1. Cd₃SSe₂ (P31m, #157), substitutional N on the Se site (site 2 of 2), N doping level: 8.33%: r²SCAN calculated widest gap near the Fermi level 1.074 eV, calculated gap between filled and empty levels 0.000 eV
2. TiTaRuCo₅ (Pmm2, #25), neutral Co vacancy defect (site 5 of 5), 32-atom cell, μi = μi(pure element): GGA-PBEsol (remark: doubtful: the cells may be in different spin or electronic states, so their differences needn't come from the stated change) formation energy 2.3 eV
3. RhAuCu₂ (P4/mmm, #123), neutral Au vacancy defect, 32 atoms per supercell: SG4 density of states within about 0.4 eV of the Fermi level 1.006 states/eV per atom
4. RbAu₃Se₂ (P3̄m1, #164): SG4 formation energy -0.3 eV/atom
5. In₂GaAsSb₂ (I4̄m2, #119), (100) facet, film thickness 6.6 Å: GGA-PBEsol (remark: doubtful) work function 4.6 eV
6. Cd2Zn3STe4 (R3m), (11-20) surface, 6.5 Å film: GGA-PBEsol surface energy 0.2 J/m2
7. Cd2Hg3STe4 (Cm), (010) surface, 6.8 Å film: HSE06 calculated band gap 1.8 eV
8. MnAuZn6 (P4/mmm): WC density of states within about 0.4 eV of the Fermi level 0.344 states/eV per atom, spin polarisation near the Fermi level -20.63 %, largest spin moment on one atom 2.931 μB